Calculated properties

Hf6PtBi2 in P-62m; r²SCAN; Bi 6p orbital occupancy per atom 3.5; mean energy of the filled bismuth 6p states measured from the Fermi level -3.97 eV
C10H8N2O4Zn in P-1, no. 2; r2SCAN+rVV10; zz component of the Zn electric-field-gradient tensor in its principal axis system -3.40 ×10²¹ V/m²; Zn quadrupolar asymmetry parameter ηQ 0.41; magnitude of CQ(Zn) 10.0 MHz; max. NQR freq. (Zn) 2.92 MHz
VOF3 in P21/c; r2SCAN+rVV10; pressure coefficient of the band gap dE_g/dP -38.3 meV/GPa; calculated change in band gap per unit volumetric strain 0.74 eV; calculated direct band gap deformation potential ∂Eg,dir/∂ln V 0.55 eV; bulk modulus 19.3 GPa
InZr2HfB in P4/mmm, no. 123; r²SCAN; enthalpy of formation -0.49 eV/atom
ZrSc2Na3S6 in C2/m, no. 12; r²SCAN; volume per atom 20.0 Å^3/atom
GaPO2S2 in C2, no. 5; r²SCAN; NN P–O separation 1.54 Å; NN Ga–O separation 1.89 Å; NN P–S separation 2.05 Å
Eu3CmV4O16 in C222, no. 21; HSE06; calculated energy gap 3.08 eV
ScRhAu in P63/mmc; r²SCAN; ε2^inter(3 eV) 17; ε2^inter(5 eV) 8.8
BiHfSc in I4/mmm, no. 139; r²SCAN; shortest Hf–Hf bond length 2.98 Å; NN Sc–Bi separation 3.02 Å
eta-Ti3N2 in R-3m, no. 166; r²SCAN; unscreened intraband plasma energy 2.83 eV; lowest bare plasma energy over all polarisations 2.53 eV; lowest bulk plasmon energy 13.21 eV; plasmonic quality factor −ε1/ε2 at 633 nm 0.10; solar absorptance at zero transmittance 41 %; daylight transmittance of a 10 nm film 24 %
C16H18ClNO2 in P21, no. 4; r2SCAN+rVV10; calculated energy gap 4.34 eV
RhLaSi in P21/c, no. 14; r²SCAN; ε2^inter(0.5 eV) 41; ε2^inter(0.75 eV) 28; ε2^inter(1 eV) 29; ε2^inter(1.25 eV) 24; ε2^inter(1.5 eV) 22; ε2^inter(2 eV) 21
Al2V5 in C2/m, no. 12; r²SCAN; shortest V–V bond length 2.48 Å; NN V–Al separation 2.69 Å
Au2SrP in I-4m2, no. 119; r²SCAN; reflectance at 450 nm 50 %; reflectance at 550 nm 31 %; reflectance at 633 nm 29 %; reflectance at 650 nm 29 %
Am6NiSi2S14 in P3, no. 143; r²SCAN; density of states at the Fermi energy including spin-orbit interaction 0.48 per eV per atom
NiSrGe in P213, no. 198; r²SCAN; zz component of the Sr electric-field-gradient tensor in its principal axis system -1.60 ×10²¹ V/m²; Sr quadrupolar asymmetry parameter ηQ 0.00; magnitude of CQ(Sr) 11.8 MHz; max. NQR freq. (Sr) 1.97 MHz; zz component of the Ni electric-field-gradient tensor in its principal axis system 0.16 ×10²¹ V/m²; Ni quadrupolar asymmetry parameter ηQ 0.00
Tl2U3O20I4 in P-1, no. 2; r²SCAN; zz component of the Tl electric-field-gradient tensor in its principal axis system -3.53 ×10²¹ V/m²; Tl quadrupolar asymmetry parameter ηQ 0.58
SrCa2Ag3 in P4/mmm; r²SCAN; spectral width of the indefinite-permittivity range 0.00 eV; mean ε2 over 800–2500 nm (interband only, no Drude term) 5.4
SnH3F9 in Cc, no. 9; r2SCAN+rVV10; average Bader charge of Sn 2.85 e; average Bader charge of H 0.76 e; average Bader charge of F -0.57 e
FeYGe2 in P21/m, no. 11; r²SCAN; density of states at the Fermi energy 0.49 per eV per atom
TlFeCl5 in P-1; r2SCAN+U+rVV10; average Bader charge of Tl 1.10 e; average Bader charge of Fe 1.62 e; average Bader charge of Cl -0.54 e
SnCu2Y2 in Immm, no. 71; r²SCAN; ε2^inter(3 eV) 8.6; ε2^inter(5 eV) 7.2
Mg3Cu7Zn2 in R-3m; r²SCAN; unscreened intraband plasma energy 6.88 eV; lowest bare plasma energy over all polarisations 6.21 eV; lowest bulk plasmon energy 11.33 eV; plasmonic quality factor −ε1/ε2 at 633 nm 1.8; solar absorptance at zero transmittance 19 %; daylight transmittance of a 10 nm film 36 %
Zr2USe6 in P-31m, no. 162; r2SCAN+rVV10; CBM effective mass 3.90 mₑ